| formula | case | functional | remark | minimum O–Ga bond length [Å] | length of the longest oxygen–gallium bond [Å] | bond length between surface O and adsorbate Al [Å] |
|---|---|---|---|---|---|---|
| OH-covered β-Ga₂O₃(010) (terminal hydroxyl density 5.8 nm⁻², bridging hydroxyl density 5.8 nm⁻²) | surface O atom (bonded to 2 Ga, and to Al of the adsorbate; 1.8 Å below the adsorbate-free surface's top heavy atom) beside the adsorbed product of the step O-H* + AlMe3 → O-AlMe2* + CH4, surface coverage 0.73 nm⁻² | r2SCAN+rVV10 | the product may have lower forms | 1.81 | 1.92 | 1.87 |